First-principles data

Q: What does PBEsol ΔSCF on r²SCAN+rVV10 geometries give for a surface Ru atom (bonded to 9 Ru, and to Cl and W of the adsorbate; 1.1 Å below the adsorbate-free surface's top heavy atom) beside reacted WCl6 (split into Cl4W (on O and Ru) and 2 × Cl (on Ru)) on (0001) face of ruthenium with 25% of its hcp hollows filled by oxygen in a 2×2 superstructure (coverage 0.99 per nm²) (remark: its lab check passed, but had no case like this; other products may be lower)?
A: The Ru 3d5/2 binding energy (referenced to the Fermi level, calibrated to one measured line) is 279.77 eV and the Ru 3d5/2 BE shift from the substrate signal is -0.22 eV.

Q: What does DFT (r2SCAN) give for vacancy-mediated potassium diffusion in dinickel silicide (Ni2Si) (Pnma, no. 62) (on Ni's site, paired with a vacancy of Ni, axes b < a < c)?
A: The net Bader charge of the K atom in the transition state is 0.51 e, the μ(K) at the transition state is 0 μ_B, the defect relaxation volume in the saddle-point configuration is 17.5 Å³, the shortest K-Ni interatomic distance at the saddle point is 2.47 Å and the shortest K-Si interatomic distance at the saddle point is 2.63 Å.

Q: What does harmonic transition-state theory on optB88-vdW//rev-vdW-DF2 give for H loss from cyclic C(CHCH)CHCHCHCH* to cyclic C(CHC)CHCHCHCH* and adsorbed H on Al-terminated Ni2Al3(10-11) (remark: the same calculation in rev-vdW-DF2 missed its lab check on barriers)?
A: The log10 of the forward rate constant in s⁻¹ at 200 °C is 4.4, the log10 of the forward rate constant in s⁻¹ at 300 °C is 6.0, the log10 of the forward rate constant in s⁻¹ at 400 °C is 7.1 and the log10 of the backward rate constant in site⁻¹ s⁻¹ at 300 °C and unit coverages is 2.6.

Task: estimate the PBEsol on r²SCAN geometries result for vacancy-mediated lithium diffusion in hafnium carbide (HfC) (Fm-3m, no. 225) (on Hf's site, paired with a vacancy of Hf) (remark: not checked against measurements; activation energies built on it missed their lab check).
Answer: barrier to long-range 3D migration 5.24 eV and highest saddle-point energy for solute jumps, relative to the most stable solute–vacancy pair 2.49 eV